At the scalar-relativistic LDA level, an isolated system of one neutral yttrium atom and one neutral antimony atom (ΔE = E_pair − ΣE_atom, lowest electronic state identified) (remark: not checked against measurements) shows a V(r = 2.2 Å) of -1.755 eV and a V(r = 2.4 Å) of -3.207 eV.
According to scalar-relativistic r2SCAN, an isolated system of one neutral ruthenium atom and one neutral mercury atom (ΔE = E_pair − ΣE_atom, lowest electronic state identified) (remark: not checked against measurements) has a V(r = 0.4 Å) of 7947.9 eV, a V(r = 0.45 Å) of 5532.3 eV, a V(r = 0.5 Å) of 3956.0 eV, a V(r = 0.6 Å) of 2175.9 eV, a V(r = 0.7 Å) of 1259.6 eV and a V(r = 0.8 Å) of 740.8 eV.
According to scalar-relativistic Hartree-Fock, an isolated system of one neutral sodium atom and one neutral chromium atom (ΔE = E_pair − ΣE_atom, lowest electronic state identified) (remark: not checked against measurements) has a V(r = 1 Å) of 60.08 eV, a V(r = 1.1 Å) of 39.43 eV, a V(r = 1.2 Å) of 26.15 eV, a V(r = 1.3 Å) of 17.50 eV, a V(r = 1.4 Å) of 11.96 eV and a V(r = 1.5 Å) of 8.393 eV.
According to scalar-relativistic Hartree-Fock, an isolated system of one neutral bromine atom and one neutral xenon atom (ΔE = E_pair − ΣE_atom, lowest electronic state identified) (remark: not checked against measurements) has a V(r = 1.3 Å) of 82.65 eV, a V(r = 1.4 Å) of 58.17 eV, a V(r = 1.5 Å) of 41.15 eV, a V(r = 1.6 Å) of 29.41 eV, a V(r = 1.8 Å) of 15.59 eV and a V(r = 2 Å) of 8.311 eV.